DFT results

rVV10 run on MgGeF₄ (P1), two-dimensional structure, 1 layer finished: ΔEf = -2.86 eV per atom
vdW-DF-C09 run on scandium rhodium arsenide (ScRhAs) (Pnma) (remark: doubtful: it includes the strain energy of another functional's geometry) finished: ΔEf = -1.12 eV per atom
HSE06 hybrid DFT run on intermetallic Ba₇Sr₄Ca (P3̄m1) (remark: doubtful: it includes the strain energy of another functional's geometry) finished: ΔEf = 0.03 eV per atom
DFT (PBEsol) run on MoPdRh7 (Imm2) finished: ΔEf = -0.12 eV per atom
PET-OMat-S (machine-learned potential) run on barium iridium gallium nitride (Ba₂IrGaN) (P4/mmm) finished: ΔEf = -0.44 eV per atom
MACE-MPA-0 (machine-learned potential) run on InGeBr3 (R-3) (remark: doubtful: it relaxed to a cell whose proportions differ from the given one's by over 8%) finished: ΔEf = -0.78 eV per atom
DFT (PBEsol) run on BeZnSiGeAs₄ (I4̄) finished: ΔEf = -0.15 eV per atom
HSE06 hybrid DFT run on thallium lithium manganese hydride (Tl₂LiMnH₆) (P3̄m1) finished: ΔEf = 0.12 eV per atom
r2SCAN meta-GGA run on Rb₈Pt₂AsP₃ (Cm) finished: ΔEf = -0.47 eV per atom
DFT (PBEsol) run on Ce₂CoIr₃B₄C₂ (C222) finished: ΔEf = -0.57 eV per atom
DFT (PBEsol) run on CdIn₂SnAsP₃ (Cm) finished: ΔEf = -0.14 eV per atom
r²SCAN+SOC run on Cu3Au-type TiPt₃ (remark: doubtful: it includes the strain energy of another functional's geometry) finished: ΔEf = -0.90 eV per atom